{"formula": "clean Ir(111)", "case": "reaction Ru(EtCp)2 → C14H17Ru* + H* (dissociative adsorption), lateral cell area of 1.02 nm²", "xc": "r²SCAN+rVV10", "remark": "not checked against measurements; other bonds change too", "E(product) − E(separated reactants) [eV]": -1.26}
{"formula": "the reaction CH3C(CH2)N* + O* → CH3C(CH)N* + OH* on Mo(321)", "xc": "r²SCAN+rVV10//rev-vdW-DF2", "remark": "not checked against measurements", "reaction energy for separately adsorbed reactants and products [eV]": 0.23}
{"formula": "reaction Ru(C6H6)(tmm)* + O* → Ru(tmm)* + cyclo[CH(O)CHCHCHCHCH]* on Ru(0001)", "case": "tmm: trimethylenemethane", "xc": "rev-vdW-DF2", "remark": "this method puts whole depositions too far uphill", "reaction energy for separately adsorbed reactants and products [eV]": -1.50}
{"formula": "clean W(110)", "case": "reaction HfCp(NMe2)3 → C11H22HfN3* + H* (by C-H scission; HfCp(NMe2)3 = (cyclopentadienyl)tris(dimethylamido)hafnium) at a full inhibitor layer of butanethiol (bound by BuSH → C4H9* + S* + ½ H2; 2.7 per nm²), slab cell with a surface area of 1.48 nm²", "xc": "optB88-vdW//r²SCAN+rVV10", "remark": "not checked against measurements; the inhibitors move aside, over an unknown barrier", "E(adsorbed products) − E(separated reactants) [eV]": -0.56}
{"formula": "amorphous SiO2 with 4.1 OH per 100 Å² of surface", "case": "reaction O-[C3H9Si]* + RuCp2 → O-Ru(C5H5)* + [C3H9Si]C5H5 (RuCp2 = bis(cyclopentadienyl)ruthenium) at a full inhibitor layer of (dimethylamino)trimethylsilane (bound by SiMe3(NMe2) + H* → SiC3H9* + C2H7N; 2.8 per nm²), less one molecule per cell,, slab cell with a surface area of 1.45 nm²", "xc": "optB88-vdW//r²SCAN+rVV10", "remark": "not checked against measurements; one patch of a glass that a learned potential made; the slab has a lower form", "E(adsorbed products) − E(separated reactants) [eV]": 1.82, "reaction energy between isolated reactants and isolated products [eV]": 3.11}
{"formula": "reaction iPr-amd* → CH3CH(CH3)NC(CH3)NC(CH3)CH3* + H* on Ni-terminated δ-Ni2Si(100) (axes b < a < c)", "case": "iPr-amd: N,N'-diisopropylacetamidinate", "xc": "r²SCAN+rVV10//rev-vdW-DF2", "remark": "not checked against measurements", "reaction energy for separately adsorbed reactants and products [eV]": 0.11}
{"formula": "the reaction Ti(CH3CH(CH3)O)(CH3C(CH3)O)* → Ti(CH3CH(CH3)O)* + CH3C(CH3)O* on N/Ti-terminated TiN(100)", "xc": "rev-vdW-DF2", "remark": "this method puts whole depositions too far uphill", "reaction energy for separately adsorbed reactants and products [eV]": 2.06}
{"formula": "surface reaction BHOC(CH3)(CHC(CH3)(O))_ads → acac_ads + BH_ads on Rh(111)", "case": "acac: acetylacetonate", "xc": "RPBE//rev-vdW-DF2", "remark": "not checked against measurements", "reaction energy for separately adsorbed reactants and products [eV]": 0.57}
{"formula": "*CH3N(C)CH2CH2NCH3 → *CH3N(C)CH2CH2NCH2 + *H on the Al/Ni-terminated NiAl(110) facet", "xc": "RPBE//rev-vdW-DF2", "remark": "not checked against measurements", "reaction energy for separately adsorbed reactants and products [eV]": 0.17}